Computed values

Calculations on ordered Sn0.25Si0.75C (P-43m, #215) (uniaxial strain ∥ [111]: -1.2%) with GW (G₀W₀@PBE) yield a calculated smallest direct gap of 2.439 eV.